Computed values

[r²SCAN] BaMg3O4 (P63/mmc, #194): mass per unit volume = 4.86 g/cm3, formation energy with respect to competing phases = 252 meV atom⁻¹, cohesive energy = 4.98 eV/atom
[r²SCAN] Cu5Zr3 (I4/mmm, #139): mass per unit volume = 7.77 g/cm3, formation energy with respect to competing phases = 103 meV atom⁻¹, cohesive energy = 4.65 eV/atom, density of states at the Fermi level = 0.89 per eV per atom
[r²SCAN+U] IrMo3O12 (P1, #1): mass per unit volume = 5.36 g/cm3, density of states at the Fermi level = 0.096 per eV per atom
[r²SCAN+rVV10] Mn3P4RuTi (Pmc21, #26): mass per unit volume = 5.57 g/cm3, formation energy with respect to competing phases = 79 meV atom⁻¹, cohesive energy = 4.73 eV/atom, density of states at the Fermi level = 0.44 per eV per atom
[r²SCAN] CCr3Ga (Cmcm, #63): mass per unit volume = 6.66 g/cm3, formation energy with respect to competing phases = 50 meV atom⁻¹, cohesive energy = 4.22 eV/atom, density of states at the Fermi level = 0.57 per eV per atom
[r²SCAN] MnMo (Fd-3m, #227): mass per unit volume = 8.64 g/cm3, formation energy with respect to competing phases = 112 meV atom⁻¹, cohesive energy = 4.32 eV/atom, density of states at the Fermi level = 0.81 per eV per atom
[r²SCAN] Mn3MoO6 (R-3, #148): mass per unit volume = 5.18 g/cm3, formation energy with respect to competing phases = 80 meV atom⁻¹, cohesive energy = 5.26 eV/atom
[r²SCAN] tetragonal niobyl phosphate: mass per unit volume = 4.01 g/cm3, formation energy with respect to competing phases = -36 meV atom⁻¹, cohesive energy = 6.10 eV/atom